Computed values

Q: What does r2SCAN give for TiMnIrNi [P4$_2$/mmc]?
A: The density ρ is 10.85 g/cm³, the average nearest-neighbour interatomic distance is 2.630 Å, the a-axis lattice constant is 3.944 Å, the c is 6.960 Å and the mean Ni-site bond distance (CN = 8) is 2.630 Å.

Task: estimate the r²SCAN+SOC result for Hf6Sb2As [P-62m].
Answer: average volume per atom 20.8 Å3/atom

Q: What does SCAN give for La3RuSn [Pm-3m]?
A: The average volume per atom is 31.7 Å3/atom.

Task: estimate the PBEsol result for Nb2GaSn3 [Fdd2].
Answer: ΔE$_f$ -0.15 eV per atom

Task: estimate the r2SCAN result for FeCo$_2$Ni$_5$ [Cmmm].
Answer: average volume per atom 10.8 Å3/atom

Task: estimate the PET-OMat-S (machine-learned potential) result for CrNi$_3$ [R$\bar{3}$m].
Answer: average volume per atom 11.1 Å3/atom

Task: estimate the HSE12 result for Ba$_2$In [P$\bar{6}$2m].
Answer: average volume per atom 46.9 Å3/atom

Task: estimate the GW (G0W0 from PBEsol) result for C$_{18}$H$_{18}$Br$_2$N$_2$O$_2$ [P$\bar{1}$] (P = 1 GPa).
Answer: calculated minimum vertical band gap 5.328 eV

Q: What does optB86b-vdW give for Mo$_2$Co$_5$Rh [Amm2]?
A: The electronic DOS in a window of about ±0.2 eV centered on the Fermi energy is 0.796 states/eV per atom, the spin polarization near the Fermi level is -2.40 % and the maximum atom-resolved spin moment is 0.475 Bohr magnetons.

Task: estimate the MACE-MPA-0 (machine-learned potential) result for Hf$_4$GaGeC$_2$ [P$\bar{6}$m2].
Answer: lowest optical phonon frequency at Γ (imaginary shown as negative) 55.11 cm^-1

Q: What does r²SCAN-L give for Ta$_5$Ti$_3$ [Im$\bar{3}$m]?
A: The average volume per atom is 17.7 Å3/atom.

Task: estimate the PBEsol result for La$_4$SnTeSe$_2$ [I4/mmm].
Answer: electronic DOS in a window of about ±0.2 eV centered on the Fermi energy 0.457 states/eV per atom

Q: What does PBEsol give for MnWB [P4/mbm] (remark: doubtful)?
A: The magnetic moment per atom is 0.29 Bohr magnetons per atom.

Task: estimate the MACE-MPA-0 (machine-learned potential) result for cadmium germanium diarsenide (CdGeAs$_2$) [Ama2].
Answer: average volume per atom 27.0 Å3/atom

Q: What does SevenNet-l3i5 (machine-learned potential) give for Ca2OF2 [P-3m1] (remark: without LO-TO splitting)?
A: The top zone-centre optical mode is 386 cm^-1.

Q: What does LDA give for Ni2AuCuSn4 [P-3m1]?
A: The average volume per atom is 17.9 Å3/atom.